Calculated properties

- tetragonal ordered SrSe0.75Te0.25 [No. 139]: GLLB-SC calculated energy band gap 4.14 eV